{"formula": "IrRh3", "sg": "I4/mmm", "case": "Mössbauer signal from 193Ir nuclei", "xc": "DFT (r2SCAN)", "Ir Mössbauer ΔEQ [mm/s]": -0.07}
{"formula": "IrCoCaP2", "sg": "I-4m2", "case": "Mössbauer signal from 193Ir nuclei", "xc": "DFT (r2SCAN)", "Ir Mössbauer ΔEQ [mm/s]": 0.10, "EFG Vzz (Ir) [×10²¹ V/m²]": 0.61, "EFG asymmetry parameter η at the Ir site": 0.35}
{"formula": "AuHf4C2", "sg": "Cmcm", "case": "Mössbauer signal from 197Au nuclei", "xc": "DFT (r2SCAN)", "Au Mössbauer ΔEQ [mm/s]": 3.44, "EFG Vzz (Au) [×10²¹ V/m²]": 30.0, "EFG asymmetry parameter η at the Au site": 0.71}
{"formula": "Ga4AuRh3La2", "sg": "P-4m2", "case": "Mössbauer signal from 197Au nuclei", "xc": "DFT (r2SCAN)", "Au Mössbauer ΔEQ [mm/s]": 1.32, "EFG Vzz (Au) [×10²¹ V/m²]": 12.5, "EFG asymmetry parameter η at the Au site": 0.00}
{"formula": "Sn4Au2Ir", "sg": "C2/m", "case": "Mössbauer signal from 197Au nuclei", "xc": "DFT (r2SCAN)", "Au Mössbauer ΔEQ [mm/s]": -2.18, "EFG Vzz (Au) [×10²¹ V/m²]": -20.4, "EFG asymmetry parameter η at the Au site": 0.18}
{"formula": "Sn2In3AuS8", "sg": "R3m", "case": "Mössbauer signal from 197Au nuclei", "xc": "DFT (r2SCAN)", "Au Mössbauer ΔEQ [mm/s]": -0.54, "EFG Vzz (Au) [×10²¹ V/m²]": -5.09, "EFG asymmetry parameter η at the Au site": 0.00}
{"formula": "Au2CuRhBa8", "sg": "P2/m", "case": "Mössbauer signal from 197Au nuclei", "xc": "DFT (r2SCAN)", "Au Mössbauer ΔEQ [mm/s]": 0.74, "EFG Vzz (Au) [×10²¹ V/m²]": 6.78, "EFG asymmetry parameter η at the Au site": 0.40}
{"formula": "In3AuK", "sg": "I4mm", "case": "Mössbauer signal from 197Au nuclei", "xc": "DFT (r2SCAN)", "Au Mössbauer ΔEQ [mm/s]": -0.60, "EFG Vzz (Au) [×10²¹ V/m²]": -5.69, "EFG asymmetry parameter η at the Au site": 0.00}
{"formula": "NbRhIrIn", "sg": "I-4m2", "case": "193Ir Mössbauer spectrum", "xc": "DFT (r2SCAN)", "Ir Mössbauer ΔEQ [mm/s]": -0.94, "EFG Vzz (Ir) [×10²¹ V/m²]": -6.13, "EFG asymmetry parameter η at the Ir site": 0.00}
{"formula": "AuPtRhSc", "sg": "Pmmm", "case": "Mössbauer signal from 197Au nuclei", "xc": "DFT (r2SCAN)", "Au Mössbauer ΔEQ [mm/s]": -1.06, "EFG Vzz (Au) [×10²¹ V/m²]": -10.0, "EFG asymmetry parameter η at the Au site": 0.07}
{"formula": "BiAuAg14", "sg": "Amm2", "case": "Mössbauer signal from 197Au nuclei", "xc": "DFT (r2SCAN)", "Au Mössbauer ΔEQ [mm/s]": -0.74, "EFG Vzz (Au) [×10²¹ V/m²]": -6.91, "EFG asymmetry parameter η at the Au site": 0.24}
{"formula": "Au2Sr5N2", "sg": "C2/m", "case": "Mössbauer signal from 197Au nuclei", "xc": "r2SCAN+rVV10", "Au Mössbauer ΔEQ [mm/s]": -1.17, "EFG Vzz (Au) [×10²¹ V/m²]": -11.0, "EFG asymmetry parameter η at the Au site": 0.05}